{"formula": "polar orthorhombic HfO₂ (space group Pca2_1) with 3.12% of the cations replaced by Sr and 6.25% by Ta", "case": "0 GPa, Hf₂₉Ta₂SrO₆₄ quasirandom supercell, single configuration", "xc": "r2SCAN+rVV10", "Born effective charge Z* of Ta (average) [e]": 6.19, "Born effective charge Z* of Hf (average) [e]": 5.22, "Born effective charge Z* of Sr (average) [e]": 2.64, "Born effective charge Z* of O (average) [e]": -2.60}